Q: What does r2SCAN+rVV10 give for BiLa3S6 in Cmc2_1?
A: The hydrostatic pressure coefficient of the energy gap is -54.4 meV/GPa, the calculated band gap volume deformation potential is 3.10 eV, the calculated aV (lowest direct gap) is 1.58 eV and the modulus of hydrostatic compression is 57.0 GPa.

Task: estimate the r2SCAN+rVV10 result for AgInMg2Se4 in I-42m.
Answer: hydrostatic pressure coefficient of the energy gap 53.0 meV/GPa, calculated band gap volume deformation potential -2.76 eV, calculated aV (lowest direct gap) -2.76 eV and modulus of hydrostatic compression 52.0 GPa